DFT results

Mn2Ir3Ge (P-3m1), at 6 GPa | PBEsol | Debye temperature from elastic constants 360.1 K
orthorhombic Pd$_{2}$Cr (#69) | SevenNet-0 (machine-learned potential) | Debye temperature from elastic constants 316.1 K